Computed values

Q: What does ωB97M-V//ωB97X-D3(BJ) give for the gas-phase reaction CH3CH2SH + SiF(OSiH3)3 → HF + Si(OSiH3)3(SCH2CH3) (second reactant: a molecular model of a fluoride; surface modeled: silica)?
A: The Eckart transmission coefficient for the highest-energy transition state at 100 °C is 1.4, the Eckart transmission coefficient for the highest-energy transition state at 200 °C is 1.2, the Eckart transmission coefficient for the highest-energy transition state at 300 °C is 1.1 and the Eckart transmission coefficient for the highest-energy transition state at 400 °C is 1.1.

Task: estimate the CCSD(T)//ωB97X-D3(BJ) result for dissociative electron attachment to gas-phase SiCl3(NH2) forming NH2⁻ and SiCl3 (remark: not checked against measurements).
Answer: thermochemical threshold Eth(0 K) 3.99 eV

Q: What does GGA-PBEsol give for the band of the antisymmetric N-H stretch of weakly hydrogen-bonded NH2 bonded to Al and Hf (one mode per cell) at the reacting site after the step N-H* + Hf(NEtMe)4 → N-Hf(NEtMe)3* + HNEtMe on AlN(10-10), with one NH2 on each top Al and one H on each top N (0.9 nm² cell) (remark: the product may have lower forms)?
A: The bond length averaged over the stretching bonds is 1.034 Å.

Q: What does RPBE + dilute-defect thermodynamics with r2SCAN vibrations give for the point defect Vac(Si) in Ni2Si (space group Pnma) (remark: the same calculation in r2SCAN missed its lab check on diffusion in compounds)?
A: The log10 ceq (per lattice site) at 400 °C, stoichiometric composition is -7.4, the base-10 logarithm of the equilibrium number of defects per lattice site at 400 °C in off-stoichiometric material with 0.2 at.% excess nickel is -4.8 and the base-10 logarithm of the equilibrium number of defects per lattice site at 400 °C in off-stoichiometric material with 0.2 at.% excess silicon is -15.1.

Task: estimate the r2SCAN+rVV10//rev-vdW-DF2 result for the reaction cyclo[CCHCHCH(O)CHCH]* → cyclo[CCCHCH(O)CHCH]* + H* on Ru(10-15) (remark: not checked against measurements).
Answer: reaction energy E_rxn, non-interacting separate adsorbates -0.14 eV

Task: estimate the rev-vdW-DF2 result for a layer of atomic bromine adsorbed on silicon-terminated TiSi(210) (cell axes ordered b < c < a) (slab cell with a surface area of 0.97 nm²).
Answer: work function at a coverage of 1.0 per nm² 5.05 eV, average net Bader charge on each adsorbate at 1.0 nm^-2 -0.53 e, work function at a coverage of 2.1 per nm² 5.35 eV, average net Bader charge on each adsorbate at 2.1 nm^-2 -0.50 e, work function at a coverage of 4.1 per nm² 5.79 eV and average net Bader charge on each adsorbate at 4.1 nm^-2 -0.48 e

Task: estimate the DD-RSH-CAM result for N on Sb's site in zinc-blende GaSb (space group F-43m) (remark: a charge may not be stable).
Answer: minimum stable charge state -2 e

Task: estimate the r2SCAN+rVV10 result for boron-doped Al0.67Sc0.33N, hexagonal BN-like polymorph with planarity enforced, 8.33% cation-site doping (epitaxially strained to the (0001) plane of the wurtzite phase at -3% biaxial strain, single Al28Sc16B4N48 SQS).
Answer: effective coordination number of Al 3.4, d_mean(Al), bond length 1.814 Å, effective coordination number of Sc 3.9, d_mean(Sc), bond length 2.023 Å, effective coordination number of B 2.9 and d_mean(B), bond length 1.466 Å

Task: estimate the HSE06 on r2SCAN geometries result for a Ga atom (bonded to 4 O; 3.74 Å from the defect) at interstitial H (charge -1; as H on metal; nearest metals In at 1.8 Å, Ga at 2.4 Å, Zn at 2.6 Å, Zn at 2.7 Å and Ga at 3.3 Å) in amorphous oxide with a metal composition of In:Ga:Zn = 1:1:4 (remark: such values missed their lab check; a learned potential made the glass; usually not the lowest form at this charge).
Answer: ⁷¹Ga quadrupole coupling C_Q (eQV_zz/h) 10.2 MHz

Q: What does rev-vdW-DF2 give for CH2C(CH2)NH adsorbed on Al-terminated θ-CuAl2(001) (remark: the surface itself rearranges)?
A: The Bader charge on the adsorbate (net) is -1.60 e, the Δφ on adsorption at 1.46 nm² per adsorbate is -0.23 eV and the ω_max of the adsorbate (harmonic) is 3327 cm⁻¹.

Task: estimate the ωB97X-D3(BJ) result for the gas-phase ligand exchange Ir(acac)(CO)2 + SiH2Cl2 → IrH(CO)2 + SiHCl2OC(CH3)(CHC(CH3)(O)) (acac: acetylacetonate).
Answer: reaction entropy change ΔS at 298 K and a pressure of 1 bar 26.5 J/(mol K) and ΔZPVE from reactants to products -3.0 kJ mol⁻¹

Task: estimate the HSE result for the point defect Zn(La) in A-type La2O3 (total magnetic moment 1 μB for q = 0 and 0 μB for q = -1) (remark: the same atoms are lower as another defect; the host also self-traps holes; from an extrapolated curve; such barriers missed their lab check, and real ones can be far lower).
Answer: height of the crossing point above the initial-state minimum in the configuration coordinate diagram, hole capture at q = -1 0.01 eV and Eb (Marcus), hole capture, q = -1 0.02 eV